Computed values

In5NP3As [No. 44], -3% uniaxial strain along [100] | HISS+SOC | computed direct band gap 0.676 eV | E_strained − E_unstrained 7.522 meV per atom | longitudinal stress in uniaxial tension (+) or compression (−) -3.527 GPa
Al2BNP2 [No. 8] | vdW-DF2 | formation enthalpy -0.70 eV/atom
K2PdS2 [Cmc21] | N12 | cell volume per atom 24.5 Å3/atom
wurtzite boron arsenide [No. 186], -1.5% uniaxial strain along [0001] | PBEsol | E_strained − E_unstrained 3.727 meV per atom | longitudinal stress in uniaxial tension (+) or compression (−) -5.811 GPa